DFT results

* substitutional silicon (Si_Ga) near the interface in an amorphous SiO2-on-InGaZnO4 stack, both layers amorphous, d = 0.7 Å from interface 2 into a-InGaZnO4, local coordination 4 × O: DFT-r2SCAN (remark: one site in one model; shallow levels aren't counted) stable charge across the gap of amorphous InGaZnO4 1 e
* missing O atom with H added, near the boundary of amorphous Al2O3 on amorphous InGaZnO4, at a depth of 0.4 Å in amorphous Al2O3 from interface 2: TASK (remark: one site in one model; shallow levels aren't counted; the passivant doesn't stay bonded at the defect; the defect moves or rebonds away from this site; its depth differs with its charge) stable charge across the gap of amorphous InGaZnO4 3 e